{"formula": "orthorhombic ordered Mg₀.₇₅Hg₀.₂₅S", "sg": "Pmn2₁", "case": "temperature: 300", "xc": "r2SCAN meta-GGA", "r2SCAN BTE lattice thermal conductivity along c at room temperature [W/(m·K)]": 4.21}